{"formula": "m-hafnium oxide", "case": "La-for-Hf substitution complexed with an Y-for-Hf substitution", "xc": "HSE06 hybrid DFT", "remark": "the host may rearrange around La_Hf–Y_Hf(+1); a lower state of La_Hf–Y_Hf(+1) may be missing; the host may rearrange around La_Hf(+2); the host may rearrange around Y_Hf(+1)", "binding energy (Fermi level at the host's own trapped hole's level, energy released on pairing) [eV]": 0.95}
{"formula": "fluorite calcium fluoride", "case": "Y-for-Ca substitution complexed with a native F interstitial", "xc": "HSE06 hybrid DFT", "remark": "the host may rearrange around Y_Ca–F_i(-1)", "binding energy (Y_Ca⁰ + F_i⁻¹ → (Y_Ca–F_i)⁻¹, energy released on pairing) [eV]": 0.38}
{"formula": "α-quartz SiO2", "sg": "P3221", "case": "C on O's site next to S on O's site", "xc": "PBE0", "remark": "C_O–S_O(-1) has rearranged away from the named sites", "binding energy (C_O⁻¹ + S_O⁰ → (C_O–S_O)⁻¹, energy released on pairing) [eV]": 0.93}
{"formula": "HfZrO4", "sg": "Pc", "case": "Si on Hf's site next to a vacancy of Hf, an ordered alloy", "xc": "HSE06 hybrid DFT", "remark": "the host may rearrange around Si_Hf–v_Hf(0); v_Hf(0) can rearrange into a lower defect; the host may rearrange around v_Hf(0); v_Hf can rearrange into a lower defect", "binding energy (Si_Hf⁰ + V_Hf⁰ → (Si_Hf–V_Hf)⁰, energy released on pairing) [eV]": 1.26}
{"formula": "wurtzite AlN", "sg": "P63mc", "case": "B on Al's site next to Mg on Al's site", "xc": "r2SCAN meta-GGA", "binding energy (B_Al⁺¹ + Mg_Al⁰ → (B_Al–Mg_Al)⁺¹, energy released on pairing) [eV]": 0.51, "binding energy (B_Al⁰ + Mg_Al⁰ → (B_Al–Mg_Al)⁰, energy released on pairing) [eV]": 0.70, "binding energy (B_Al⁰ + Mg_Al⁻¹ → (B_Al–Mg_Al)⁻¹, energy released on pairing) [eV]": 0.12}
{"formula": "baddeleyite (zirconia)", "case": "Cl-for-O substitution complexed with an Y-for-Zr substitution", "xc": "r2SCAN meta-GGA", "binding energy (Cl_O⁺¹ + Y_Zr⁻¹ → (Cl_O–Y_Zr)⁰, energy released on pairing) [eV]": 0.48, "binding energy (Cl_O⁰ + Y_Zr⁻¹ → (Cl_O–Y_Zr)⁻¹, energy released on pairing) [eV]": 0.38}
{"formula": "rhombohedral LaAlO3", "sg": "R-3c", "case": "F on O's site next to F on O's site", "xc": "HSE06 hybrid DFT", "binding energy (p-type limit, EF = Ev, energy released on pairing) [eV]": -0.20, "binding energy (EF = Ev + Eg/2, energy released on pairing) [eV]": -0.20, "binding energy (n-type limit, EF = Ec, energy released on pairing) [eV]": -0.20, "binding energy (neutral defects, energy released on pairing) [eV]": -0.20}
{"formula": "bixbyite indium oxide", "sg": "Ia-3, no. 206", "case": "Zn-for-In substitution complexed with an interstitial F atom", "xc": "PBE0", "remark": "Zn_In–F_i can rearrange into a lower defect; F_i can rearrange into a lower defect", "binding energy (Zn_In⁻¹ + F_i⁰ → (Zn_In–F_i)⁻¹, energy released on pairing) [eV]": 0.41, "binding energy (Zn_In⁻¹ + F_i⁻¹ → (Zn_In–F_i)⁻², energy released on pairing) [eV]": -0.29}
{"formula": "BN", "sg": "F-43m", "case": "Si on B's site next to a vacancy of N", "xc": "PBE0", "remark": "v_N can rearrange into a lower defect", "binding energy (Si_B⁺¹ + V_N⁺¹ → (Si_B–V_N)⁺², energy released on pairing) [eV]": 0.52, "binding energy (Si_B⁺¹ + V_N⁰ → (Si_B–V_N)⁺¹, energy released on pairing) [eV]": 2.58, "binding energy (Si_B⁺¹ + V_N⁻¹ → (Si_B–V_N)⁰, energy released on pairing) [eV]": 4.43, "binding energy (Si_B⁰ + V_N⁻¹ → (Si_B–V_N)⁻¹, energy released on pairing) [eV]": 6.29, "binding energy (Si_B⁻¹ + V_N⁻¹ → (Si_B–V_N)⁻², energy released on pairing) [eV]": 7.36}
{"formula": "diamond cubic Si", "sg": "Fd-3m", "case": "C on Si's site next to N on Si's site", "xc": "r2SCAN meta-GGA", "binding energy (C_Si⁰ + N_Si⁰ → (C_Si–N_Si)⁰, energy released on pairing) [eV]": 0.60, "binding energy (C_Si⁰ + N_Si⁻¹ → (C_Si–N_Si)⁻¹, energy released on pairing) [eV]": 0.92}
{"formula": "IGZO (InGaZnO4)", "sg": "P2/m, no. 10", "case": "Hf-for-In substitution complexed with an interstitial F atom, ordered alloy", "xc": "HSE06 hybrid DFT", "remark": "Hf_In–F_i(+2) can rearrange into a lower defect; Hf_In–F_i can rearrange into a lower defect; F_i can rearrange into a lower defect", "binding energy (p-type limit, EF = Ev, energy released on pairing) [eV]": -0.03}
{"formula": "rutile GeO2", "sg": "P42/mnm", "case": "N on O's site next to a vacancy of O", "xc": "HSE06 hybrid DFT", "binding energy (EF = Ev + Eg/2, energy released on pairing) [eV]": 1.06, "binding energy (n-type limit, EF = Ec, energy released on pairing) [eV]": 0.38, "binding energy (neutral defects, energy released on pairing) [eV]": 0.95}
{"formula": "4H-silicon carbide", "case": "Al-for-Si substitution complexed with an interstitial H atom", "xc": "r2SCAN meta-GGA", "binding energy (Al_Si⁻¹ + H_i⁺¹ → (Al_Si–H_i)⁰, energy released on pairing) [eV]": 1.23, "binding energy (Al_Si⁻¹ + H_i⁻¹ → (Al_Si–H_i)⁻², energy released on pairing) [eV]": -0.39}
{"formula": "molybdenite (molybdenum disulfide)", "sg": "P63/mmc, no. 194", "case": "N-for-S substitution complexed with a Ta-for-Mo substitution", "xc": "HSE06 hybrid DFT", "binding energy (p-type limit, EF = Ev, energy released on pairing) [eV]": 0.35, "binding energy (EF = Ev + Eg/2, energy released on pairing) [eV]": -0.37, "binding energy (n-type limit, EF = Ec, energy released on pairing) [eV]": -0.47, "binding energy (neutral defects, energy released on pairing) [eV]": 0.35}
{"formula": "θ-alumina", "case": "vacancy on the Al sublattice complexed with an interstitial H atom", "xc": "PBE0", "binding energy (V_Al⁰ + H_i⁺¹ → (V_Al–H_i)⁺¹, energy released on pairing) [eV]": 0.94, "binding energy (V_Al⁻¹ + H_i⁺¹ → (V_Al–H_i)⁰, energy released on pairing) [eV]": 1.79, "binding energy (V_Al⁻² + H_i⁺¹ → (V_Al–H_i)⁻¹, energy released on pairing) [eV]": 2.66}
{"formula": "β-gallium oxide", "sg": "C2/m, no. 12", "case": "C-for-O substitution complexed with a Ge-for-Ga substitution", "xc": "HSE06 hybrid DFT", "remark": "C_O–Ge_Ga(+5) may not be converged; the host may rearrange around C_O–Ge_Ga(+5)", "binding energy (C_O⁺⁴ + Ge_Ga⁺¹ → (C_O–Ge_Ga)⁺⁵, energy released on pairing) [eV]": -1.62}
{"formula": "gallium arsenide (GaAs)", "case": "B-for-Ga substitution complexed with a Cu-for-Ga substitution", "xc": "r2SCAN meta-GGA", "binding energy (B_Ga⁰ + Cu_Ga⁰ → (B_Ga–Cu_Ga)⁰, energy released on pairing) [eV]": 0.05, "binding energy (B_Ga⁰ + Cu_Ga⁻¹ → (B_Ga–Cu_Ga)⁻¹, energy released on pairing) [eV]": 0.09, "binding energy (B_Ga⁰ + Cu_Ga⁻² → (B_Ga–Cu_Ga)⁻², energy released on pairing) [eV]": 0.04}
{"formula": "cassiterite (tin dioxide)", "case": "vacancy on the O sublattice complexed with a vacancy on the O sublattice", "xc": "PBE0", "binding energy (V_O⁺¹ + V_O⁺¹ → (V_O–V_O)⁺², energy released on pairing) [eV]": 1.63}
{"formula": "zinc-blende GaP", "sg": "F-43m", "case": "N on P's site next to S on P's site", "xc": "HSE06 hybrid DFT", "remark": "the host may rearrange around N_P–S_P(-1)", "binding energy (N_P⁰ + S_P⁺¹ + 2 e⁻ → (N_P–S_P)⁻¹, energy released on pairing) [eV]": 0.71}
{"formula": "zinc-blende boron arsenide", "case": "Be-for-B substitution complexed with a Be-for-B substitution", "xc": "HSE06 hybrid DFT", "binding energy (Be_B⁻¹ + Be_B⁻¹ + 2 h⁺ → (Be_B–Be_B)⁰, energy released on pairing) [eV]": 0.15, "binding energy (Be_B⁻¹ + Be_B⁻¹ + h⁺ → (Be_B–Be_B)⁻¹, energy released on pairing) [eV]": 0.01, "binding energy (Be_B⁻¹ + Be_B⁻¹ → (Be_B–Be_B)⁻², energy released on pairing) [eV]": -0.44}
{"formula": "zinc oxide (ZnO)", "case": "N-for-O substitution complexed with a Si-for-Zn substitution", "xc": "HSE06 hybrid DFT", "binding energy (N_O⁻¹ + Si_Zn⁺² → (N_O–Si_Zn)⁺¹, energy released on pairing) [eV]": 1.70}
{"formula": "hafnium silicate (HfSiO4)", "sg": "I41/amd, no. 141", "case": "P-for-Si substitution complexed with a P-for-Si substitution", "xc": "HSE06 hybrid DFT", "binding energy (P_Si⁺¹ + P_Si⁺¹ → (P_Si–P_Si)⁺², energy released on pairing) [eV]": -0.26, "binding energy (P_Si⁻¹ + P_Si⁺¹ → (P_Si–P_Si)⁰, energy released on pairing) [eV]": 0.27, "binding energy (P_Si⁻¹ + P_Si⁻¹ → (P_Si–P_Si)⁻², energy released on pairing) [eV]": -0.34}
{"formula": "rutile titanium dioxide", "case": "Ga-for-Ti substitution complexed with a vacancy on the O sublattice", "xc": "r2SCAN meta-GGA", "remark": "sensitive to the host's soft mode", "binding energy (Ga_Ti⁻¹ + V_O⁺² → (Ga_Ti–V_O)⁺¹, energy released on pairing) [eV]": 0.25}
{"formula": "gallium nitride (GaN)", "case": "In-for-Ga substitution complexed with a Si-for-Ga substitution", "xc": "HSE06 hybrid DFT", "binding energy (In_Ga⁰ + Si_Ga⁺¹ → (In_Ga–Si_Ga)⁺¹, energy released on pairing) [eV]": 0.09}